formula  case  method  remark  Nα − Nβ at R = 1.3 Å  Nα − Nβ at R = 1.4 Å
an isolated pair of neutral Sc and Se atoms  lowest electronic state found, spin-unrestricted  scalar-relativistic MP2  unlike r2SCAN's  1  1